| Compound | System | Method | Remark | Shortest distance from the molecule's Hf to an inhibitor's C [Å] | Shortest distance from the molecule's Hf to an inhibitor's O [Å] | z-position of the precursor Hf relative to the top heavy atom of the undisturbed layer [Å] | Bader charge of the adsorbate [e] |
|---|---|---|---|---|---|---|---|
| clean platinum (111) surface | tetrakis(dimethylamido)hafnium adsorbed on a full inhibitor layer of acetic acid (bound by AcOH → C2H3O2* + ½ H2; 7.2 per nm²), less one molecule per cell,, cell footprint 1.67 nm² | r²SCAN+rVV10 | the inhibitors move aside, over an unknown barrier | 2.63 | 2.22 | 2.9 | 0.68 |